compound & case & theory & remark & result \\
\hline
gas-phase reaction SiH3(StBu) → SiH3 + StBu & - & a collision-limit estimate on CCSD(T)//PBE0-D3(BJ) & not checked against measurements & log10 of an upper bound on the high-pressure rate constant in s⁻¹ (200 °C) -20.2; log10 of an upper bound on the high-pressure rate constant in s⁻¹ (300 °C) -13.5; log10 of an upper bound on the high-pressure rate constant in s⁻¹ (400 °C) -8.8 \\
α-cristobalite SiO2(101) with 4.9 F per nm² & etch step (*O)SiF3 + *Si-F → *O-*Si + SiF4(g) (SiF4 leaving, with a neighbour's F; once the site has reacted with 2 HF), 1.63 nm² cell & HSE06-D3(BJ)//r2SCAN+rVV10 & r2SCAN+rVV10 missed its lab check on barriers; a lower path may exist & activation barrier 3.03 eV; reverse barrier (from the adsorbed products) 0.42 eV \\
amorphous HfO₂ surface with an OH density of 6.7 nm⁻² & reaction O-[C3H9Si]* + Hf(MeCp)2Me(OMe) → O-Hf(MeCp)2(OMe)* + [C3H9Si]Me (Hf(MeCp)2Me(OMe) = methoxo(methyl)bis(methylcyclopentadienyl)hafnium) at a full inhibitor layer of (dimethylamino)trimethylsilane (bound by SiMe3(NMe2) + H* → SiC3H9* + C2H7N; 2.5 per nm²), less one molecule per cell,, A = 1.19 nm², P = 10 Pa & transition-state theory on ωB97M-V//r2SCAN+rVV10 & not checked against measurements; an unconfirmed saddle; one patch of a glass that a learned potential made; with estimated vibrations & log10 of the rate constant of the reaction from the adsorbed state in s⁻¹ (250 °C) -20.2 \\
hydroxylated m-ZrO₂(1̄11) surface (4.5 bridging OH/nm²) & reaction [C2H3O2]* + Hf(NMe2)4 → NMe2* + [C2H3O2]Hf(NMe2)3* (Hf(NMe2)4 = tetrakis(dimethylamido)hafnium) at a full inhibitor layer of acetic acid (bound by AcOH + OH* → C2H3O2* + H2O; 4.5 per nm²), less one molecule per cell,, A = 1.33 nm², P = 10 Pa & transition-state theory on rev-vdW-DF2//r2SCAN+rVV10 & not checked against measurements; an unconfirmed saddle; with estimated vibrations & log10 of the rate constant of the reaction from the adsorbed state in s⁻¹ (250 °C) 0.6 \\
gaseous PCl2(OtBu) & name: (tert-butoxy)dichlorophosphine & ωB97M-V without VV10//ωB97X-D3(BJ) & not checked against measurements & mean static electronic polarizability 16.0 Å³ \\
bare Ru(0001) slab & full inhibitor layer of butylphosphonic acid (bound by BuPO3H2 → PC4H10O3* + ½ H2), A = 1.57 nm², θ = 5.7 molecules nm⁻² & r2SCAN+rVV10 & some protons have moved & fraction of the surface covered by the molecules' van der Waals spheres 1; diameter of the widest opening 0.0 Å; mean height of the molecules' top atoms above the surface 8.9 Å \\
Si–N bond rupture in the Si(OSiH₃)(NH₂)₂-NHSiH₃ cluster model of silicon oxynitride on reaction with H2O in aqueous medium & 3 additional explicit water molecules, pure water, associative mechanism & PBE0-D3(BJ)/SMD//B3LYP-D4 & this method missed its lab check; ωB97M-V's Si-N barriers are far below those from measured etch rates & Gibbs energy barrier at 25 °C (largest rise from the reactants or any minimum reached first) 74.7 kJ/mol; log10 of the Eyring rate per bond in s⁻¹ (25 °C, in pure water) -0.3 \\
H-covered 4H-SiC(0001) & reaction Al(CH3)3(g) + H* → Al(CH3)2* + CH4(g) (exchange with a surface group; the two bonds swap partners) at a surface Si atom, 0.98 nm² cell & RPBE//r2SCAN+rVV10 & not checked against measurements & adsorption energy before reaction (negative if bound) 0.21 eV; reaction energy (from the separated reactants to the separated products) 0.09 eV; reaction energy (from the separated reactants to the adsorbed products, before desorption) 0.21 eV; desorption energy of the gaseous product -0.12 eV \\